First-principles data

orthorhombic Zn₃CdTeS₃ [No. 38]
functional: PET-MAD-S 1.6 (machine-learned potential)
shear modulus (VRH average): 24.05 GPa
modulus of elasticity (Hill average): 63.55 GPa
highest zone-center phonon frequency of the computed cell: 302.1 cm-1
ΔH_mix relative to CdZn₃S₄ (Amm2) and CdZn₃Te₄ (Amm2): 88.07 meV atom⁻¹
Voigt-Reuss-Hill Poisson ratio ν_VRH: 0.321
polycrystalline longitudinal sound velocity: 4.375 km s⁻¹